Computed values

At the MACE-MPA-0 (machine-learned potential) level, ScGaN2 [Pmmn] shows an average volume per atom of 10.6 Å^3/atom.
According to PBE+D3(BJ), Al3PAsSb [P3m1, trigonal] has a calculated largest energy gap near the Fermi level of 0.557 eV and a calculated HOMO-LUMO energy gap ΔE_HL of 0.557 eV.
According to r2SCAN, Si substituting for Sb in rhombohedral Sb [R-3m] (1 in 32) has an electronic density of states near the Fermi level (within about 0.4 eV) of 0.177 states/eV per atom.
At the PET-MAD-S 1.6 (machine-learned potential) level, ordered Zn0.25Cd0.75Se0.5S0.25Te0.25 [Pm, monoclinic] shows a formation enthalpy of -0.74 eV per atom.
According to MACE-MPA-0 (machine-learned potential), Cr6Cu2CN [Fm-3m, cubic] has a G_VRH of 96.77 GPa, a VRH Young's modulus of 250.3 GPa, a frequency of the highest optical mode at Γ in the computed cell of 643.1 1/cm, a ν_H of 0.293, a polycrystalline P-wave velocity of 6.837 km s⁻¹ and a transverse elastic wave velocity in the polycrystal of 3.698 km s⁻¹.
At the PBE level, a (110) slab of PtAl4 [I4/m, tetragonal] (slab thickness = 8.8 Å) shows a work function of 4.39 eV.
At the SCAN level, a (10-10)-oriented slab of Al6C3SeS2 (~10 Å thick ({11-20} of the parent hexagonal lattice), outermost Al replaced by Ga) shows a CBM depth below vacuum of 3.44 eV.
At the PBEsol level, a (110) slab of TiN (slab thickness = 4.5 Å) shows a surface energy γ of 3.15 J m⁻².
According to PBEsol, a (001)-oriented slab of RuCoSi2 (approximately 9 Å thick, with Ir on the outermost Ru sites) has an electronic density of states near the Fermi level (within about 0.2 eV) of 0.578 states/eV per atom.
At the LDA level, the (001) surface of ZrOSe [P213] (11.6 Å film) shows a CBM depth below vacuum of 3.37 eV.
At the r2SCAN level, the (11-20) surface of LaCo2Ge [R-3m] (4.0 Å film) shows a work function of 3.29 eV.
According to PBE, a two-dimensional (2D) nanosheet of BP has an ionization potential of 5.13 eV.
According to HSE06, ordered Ga0.5Al0.5Sb0.5As0.5 [Cm, monoclinic] has a calculated band-gap energy of 0.96 eV.
At the PBEsol level, the (100) surface of CsAgF3 [I4/mcm] (9.5 Å film) shows a work function of 6.25 eV.
At the PBE level, the (11-20) surface of LiNbO2 [P63/mmc] (5.8 Å film) shows a surface energy γ of 2.07 J m⁻².
According to PBEsol, CoCu2 [Fm-3m, cubic] has an electronic density of states near the Fermi level (within about 0.2 eV) of 1.732 states/eV per atom, a degree of spin polarisation around E_F of -79.20 % and a maximum local spin moment of 1.549 μB.
At the PBEsol level, Sn_Mg in ordered Sc3Mg0.5Cd0.5C [Fm-3m, cubic] (1/4 substitution) shows a unit-cell edge length a of 9.066 Å, an average distance from the impurity site to the 12 nearest atoms of 3.177 Å and a relative change in volume per atom of -0.795 %.
At the PW91 level, the (010) surface of ZrNb2 [Fmmm] (4.9 Å film) (remark: doubtful) shows an electronic density of states at the Fermi level N(E_F) of 1.823 states/eV per atom.
At the r2SCAN level, the (11-20) surface of NiFe [P-6m2] (7.4 Å film) (remark: doubtful: it includes the strain energy of another functional's geometry) shows a surface energy γ of 2.22 J m⁻².
At the r2SCAN level, Al_Cd in ordered Mg0.5Cd0.5S [R-3m, rhombohedral] (1/7 substitution) shows an energy of substitution of 0.30 eV.
According to rev-vdW-DF2, rucklidgeite (PbBi2Te4) has a calculated min. direct gap of 0.443 eV.
At the PBEsol level, neutral V_W in WRuO4 [P-421m, tetragonal] (24-atom cell, μ_i = μ_i(pure element)) shows a ΔE_f of 4.50 eV.
At the PBEsol level, a (100) slab of ordered Ga0.8Al0.2P0.4As0.6 [I-4m2, tetragonal] (slab thickness = 7.9 Å) shows a surface energy γ of 0.77 J m⁻².
According to WC, N_O (site 5 of 5) in NaH3SO5 [Cc, monoclinic] (N doping level: 5%) has a total magnetization of the cell of 1 μB and a maximum local spin moment of 0.827 μB.